## ordered PbSe0.25S0.75 (Pm-3m)
hybrid DFT (HSE06) results
remark: doubtful: it includes the strain energy of another functional's geometry
energy of mixing ΔE_mix (reference states: PbS and PbSe, both in space group Fm-3m): 9.068 meV atom⁻¹

## ordered PbSe0.5S0.5 (P4/mmm)
DFT (PBE) results
remark: doubtful: the cell and its end members may not have kept one structure
energy of mixing ΔE_mix (reference states: PbS and PbSe, both in space group Fm-3m): 12.63 meV atom⁻¹